| formula | symmetry | functional | remark | result | lab value |
|---|---|---|---|---|---|
| monoclinic disodium carbonate | - | r2SCAN meta-GGA | - | crystallographic density Dx 2.61 g/cm3 | density 2.53 g/cm³ (printed as specific gravity) |
| L21 GaTiFe2 | - | r2SCAN meta-GGA | - | crystallographic density Dx 7.19 g/cm3 | - |
| PdUSi | Pnma | r2SCAN meta-GGA | - | crystallographic density Dx 10.7 g/cm3 | - |
| strontium tin oxide | R-3c | r2SCAN meta-GGA | - | crystallographic density Dx 6.37 g/cm3 | SrSnO3 (orthorhombic, Pnma): density 6.56 g/cm³ (powder, X-ray density) |
| CrBiO4 | Cmcm | r2SCAN+U | - | crystallographic density Dx 5.95 g/cm3 | - |
| BaAg2C2O6 | P-3 | r2SCAN+rVV10 | elastically unstable | crystallographic density Dx 4.76 g/cm3 | - |
| Sn2Mg3O7 | Cmc21 | r2SCAN meta-GGA | - | crystallographic density Dx 5.30 g/cm3 | - |
| In7Ga2Sn2 | C2/m | r2SCAN meta-GGA | elastically unstable | crystallographic density Dx 7.00 g/cm3 | - |
| AlCa4 | Ibam | r2SCAN meta-GGA | - | crystallographic density Dx 1.66 g/cm3 | - |
| Sn9In2Ba3 | Immm | r2SCAN meta-GGA | elastically unstable | crystallographic density Dx 6.35 g/cm3 | - |
| Pt6PdGe | Fmmm | r2SCAN meta-GGA | elastically unstable | crystallographic density Dx 18.4 g/cm3 | - |
| AuSbSe2 | R-3m | r2SCAN+rVV10 | - | crystallographic density Dx 6.67 g/cm3 | - |
| La2CaSi6 | P6/mmm | r2SCAN meta-GGA | - | crystallographic density Dx 4.21 g/cm3 | - |
| InPdSrBa | R3m | r2SCAN+rVV10 | elastically unstable | crystallographic density Dx 4.78 g/cm3 | - |
| IrNi3 | Imm2 | r2SCAN meta-GGA | - | crystallographic density Dx 13.1 g/cm3 | - |
| Ba2PtSnO6 | R-3m | r2SCAN meta-GGA | - | crystallographic density Dx 7.79 g/cm3 | - |
| BaYGaS4 | P21/m | r2SCAN+rVV10 | elastically unstable | crystallographic density Dx 4.11 g/cm3 | - |
| Pt2Ni5 | C2/c | r2SCAN meta-GGA | - | crystallographic density Dx 13.4 g/cm3 | - |
| Ba2Tb2Mn4O11 | Ibam | r2SCAN+U | - | crystallographic density Dx 6.94 g/cm3 | - |
| Mg3Sc2Y | P4/mmm | r2SCAN meta-GGA | - | crystallographic density Dx 2.81 g/cm3 | - |
| thallium(I) tetrachloroaluminate | Pnma | r2SCAN+rVV10 | - | crystallographic density Dx 3.67 g/cm3 | - |
| Sn3InNi4Ca2 | P-4m2 | r2SCAN meta-GGA | - | crystallographic density Dx 6.62 g/cm3 | - |
| Al3Fe2Ba | Cmcm | r2SCAN meta-GGA | - | crystallographic density Dx 4.68 g/cm3 | - |
| ScAuBa2O6 | R-3m | r2SCAN meta-GGA | - | crystallographic density Dx 7.04 g/cm3 | - |
| CeZn11 | I41/amd | r2SCAN meta-GGA | - | crystallographic density Dx 7.63 g/cm3 | density 7.32 g/cm³ (BaCd11 type, X-ray density, X-ray powder diffraction) |
| Cs3Cu2Cl5 | Pnma | r2SCAN+rVV10 | - | crystallographic density Dx 3.81 g/cm3 | - |
| Pd4BaSbAs2 | P4/mmm | r2SCAN meta-GGA | - | crystallographic density Dx 8.44 g/cm3; incompressibility K 91.7 GPa; longitudinal acoustic velocity 3.86 km/s; sound velocity vT (shear mode) 1.72 km/s; mean acoustic wave velocity 1.94 km/s; Debye temperature (ΘD) 211 K | - |
| Sr12Ba | I4/m | r2SCAN meta-GGA | - | crystallographic density Dx 2.61 g/cm3 | - |
| ZrCuAgS3 | Cmcm | r2SCAN meta-GGA | elastically unstable | crystallographic density Dx 5.33 g/cm3 | - |
| Fe4CaBaO7 | Cc | r2SCAN+U | - | crystallographic density Dx 4.67 g/cm3 | - |
| Cu2Bi3Sb3O14 | R-3m | r2SCAN meta-GGA | - | crystallographic density Dx 7.99 g/cm3 | - |
| AlIn3Au4Sr2 | P-4m2 | r2SCAN meta-GGA | - | crystallographic density Dx 9.17 g/cm3 | - |